DFT (PBEsol) gives diffusion of the pair of substitutional As and a vacancy on Si sites along the (112)[1-10] symmetric tilt grain boundary in C11b WSi2 (remark: not checked against measurements) a segregation energy referenced to the identical defect in bulk WSi2 (negative values favor segregation) of -1.89 eV. r2SCAN+rVV10 gives the reaction O-H* + In(NMe2)3 → O-In(NMe2)2* + HNMe2 (first ligand exchange) on hydroxylated β-Ga2O3(010), with 5.8 terminal OH and 5.8 bridging OH per nm² (1.37 nm² cell) a ZPE correction to the apparent activation barrier, measured from the separated reactants of -0.06 eV and a zero-point vibrational contribution to the energy of reaction, from isolated reactants to isolated products of 0.02 eV. DD-PBE0 on HSE06 geometries gives Mg on Si's site next to interstitial K in alpha-quartz SiO2 (space group P3221) (charge 0, spin 1/2, about C1 symmetry) (remark: HSE06, which gave the structure, may spread the hole too far) a N↑ − N↓ summed over all K atoms of 0.00 electrons, a N↑ − N↓ summed over all Mg atoms of -0.01 electrons, a N↑ − N↓ summed over all O atoms of 1.00 electrons and a N↑ − N↓ summed over all Si atoms of 0.00 electrons. DFT (r2SCAN) gives an O atom (bonded to 1 In and 2 Zn; 3.21 Å from the defect) at an O vacancy holding one H (charge +1; as H on metal; the missing O was bonded to 1 In and 3 Zn; nearest metals Zn at 2.0 Å, Zn at 2.1 Å, In at 2.4 Å, Zn at 2.8 Å and Zn at 3.4 Å) in amorphous In-Zn-O with In:Zn = 1:3 (remark: not checked against measurements; a learned potential made the glass; without the cell's charged background, about 0.2 eV higher per unit of positive charge; with the core hole its sign may differ) an initial-state O 1s core-level shift (CLS) from the mean O binding energy in the defect-free film of -0.14 eV and an initial-state O 1s core-level binding energy shift relative to the same atom in the defect-free structure of 0.18 eV. r2SCAN+rVV10 gives a C atom (in C5H5; bonded to 2 H and 2 C) of reacted MgCp2 (turned into C10H10ClMg (with Cl from the slab, on Cl and Si)) on Cl/Si0.5Ge0.5(100)-(2×1) with two Cl per dimer, one on each atom (surface concentration Γ = 0.82 nm⁻²) (remark: one random arrangement of the alloy; other products may be lower) a minimum C–H bond length of 1.09 angstrom, a longest C–H bond length of 1.10 angstrom, a minimum C–C bond length of 1.49 angstrom, a maximum bond distance r_max(C–C) of 1.50 angstrom and a vertical offset Δz from the highest non-H atom of the pre-adsorption surface of 1.0 angstrom. BEEF-vdW + harmonic transition-state theory on rescaled rev-vdW-DF2 geometries and vibrations predicts that S out-diffusion at the Al-terminated γ-TiAl(110) surface (indices of the four-atom cell, 1.5 S atoms/nm², from its most stable site 2.15 to 5 Å deep to that up to 2.15 Å deep) (remark: not checked against measurements; metastable, as a structure with a displaced host atom lies lower) has a log10 k (k in s⁻¹) at 200 °C of -4.7, a log10 k (k in s⁻¹) at 300 °C of -1.6 and a log10 k (k in s⁻¹) at 400 °C of 0.6. DFT-LDA gives zinc-blende Al0.67Sc0.33N co-doped with 2.08% Zn on the cation sublattice and 2.08% O on the anion sublattice (cell and ions relaxed to zero stress, single Al31Sc16ZnN47O SQS cell) (remark: not checked against measurements) a total energy difference with respect to the wurtzite phase of 104.5 meV per formula unit. rev-vdW-DF2 predicts that the reaction Ta(NH2)Cp2* → Ta(NH2)(Cp)* + (Cp)* on N-terminated ε-TaN(10-11) (remark: this method puts whole depositions too far uphill) has a reaction energy with each species adsorbed separately of -1.03 eV.